DFT results

According to HSE06, as a correction to r²SCAN+rVV10, a (40-41) slab of Be6CdH12 (beryllium cadmium hydride) (R-3) (against: Si) has an ionization energy I from DFT-HSE06 of 5.29 eV and an electron affinity χ calculated with HSE06 of 2.06 eV.

At the HSE06, with the vacuum from r²SCAN level, the UOCl4(110) surface (I4/m) shows an ionization energy I from DFT-HSE06 of 8.94 eV and an electron affinity χ calculated with HSE06 of 6.01 eV.

According to HSE06, as a correction to r²SCAN+rVV10, a (11-20) slab of cadmium hydroxychloride (Cd(OH)Cl) (R3m) (against: Si) has an ionization energy I from DFT-HSE06 of 7.93 eV and an electron affinity χ calculated with HSE06 of 3.91 eV.

According to HSE06, as a correction to r²SCAN+rVV10, the ZnSrBaTeO6(01-12) surface (R-3) has an ionization energy I from DFT-HSE06 of 5.67 eV and an electron affinity χ calculated with HSE06 of 1.41 eV.